Within DD-PBE0 on HSE06 geometries, an aluminum dopant on an indium site neighboring a gallium dopant on an indium site in bixbyite In₂O₃ (Ia-3, No. 206) (charge +1, spin 1/2, on the In site with 6 O at a mean 2.18 Å and the In site with 6 O at a mean 2.19 Å, about C1 symmetry, nucleus: In with 6 O at 2.12 to 2.35 Å, 2.35 Å from the atom with the most spin) (remark: the isotropic part lacks core polarization) is found to have a Fermi contact hyperfine parameter a of ¹¹⁵In of -35.6 MHz and an axial hyperfine parameter b for indium-115 (with A∥ = a + 2b) of -2.05 MHz.
Within HSE, a manganese dopant on an indium site in InP (charge -1, spin 5/2, about Td symmetry, nucleus: In with 4 P at 2.55 to 2.56 Å, 8.35 Å from the atom with the most spin, mean of 12 alike) (remark: the isotropic part lacks core polarization) is found to have a Fermi contact hyperfine parameter a of ¹¹⁵In of 1.69 MHz and an axial hyperfine parameter b for indium-115 (with A∥ = a + 2b) of 0.08 MHz.
Within r²SCAN on HSE06 geometries, a tungsten dopant on a gallium site in InGaZnO₄ (P2/m, No. 10) (Ga and Zn ordered in rows, charge +1, spin 1, about Cs symmetry, nucleus: In with 6 O at 2.15 to 2.26 Å, 3.7 Å from the atom with the most spin) (remark: the isotropic part lacks core polarization) is found to have a Fermi contact hyperfine parameter a of ¹¹⁵In of 36.1 MHz and an axial hyperfine parameter b for indium-115 (with A∥ = a + 2b) of 1.14 MHz.